DFT-r2SCAN run on (101) orthorhombic YWC₂ surface (Pnma, no. 62) finished: surface energy σ = 1.90 J/m²